Computed values

Formula  Case  Method  Remark  ⁷¹Ga quadrupole coupling constant (C_Q) [MHz]
amorphous InGaZnO4 of low density (5.24 g/cm³)  Ga atom (bonded to 4 O at 1.83 to 1.85 Å), defect-free, quenched sample 3  LAK on r2SCAN geometries  such values missed their lab check; a learned potential made the glass  -11.6